Computed values

a Ni4SiO7(11-21) slab (P6_3) was studied in r2SCAN+U (remark: may be polar), where its specific surface energy equals 1.4 J m-2. Within DFT (r2SCAN), a Sc4TiTaMo4C10(10-14) slab (R-3m) is found to have a specific surface energy of 2.3 J m-2. Within DFT (r2SCAN), a SrCa2PbSe4(110) slab (P4/mmm) is found to have a specific surface energy of 0.5 J m-2. an Au3Ge5P6(211) slab (I-43m) was studied in r2SCAN+rVV10 (remark: may be polar), where its specific surface energy equals 0.9 J m-2. Within r2SCAN+rVV10, a SrIn2P2(10-10) slab (P6_3/mmc) is found to have a specific surface energy of 0.8 J m-2. a silicon dicarbide(201) slab (P4_32_12) was studied in DFT (r2SCAN) (remark: may be polar), where its specific surface energy equals 1.3 J m-2. a SrRu2O6(0001) slab (P-31m) was studied in DFT (r2SCAN), where its specific surface energy equals 0.9 J m-2. Within r2SCAN+rVV10, the (110) surface of GaSb3O6 (P21/c) is found to have a specific surface energy of 0.5 J m-2.